First-principles data

## InGaAl4P6 in No. 156, neutral antisite aluminum on the indium sublattice, relative to the pure elements, supercell of 48 atoms
MACE-MPA-0 (machine-learned potential) results
formation energy E_f: -1.09 eV

## SrRh6GeAs3 in P-6m2, neutral Rh vacancy (12-fold site), 33-atom cell, from the pure elements
PET-MAD-S 1.6 (machine-learned potential) results
formation energy E_f: 1.11 eV